GeSiO4 (space group P-421m), N substituting for O (next to 2 Ge and 1 Si), 12.5% N by PBEsol => net spin moment of the cell 1 μB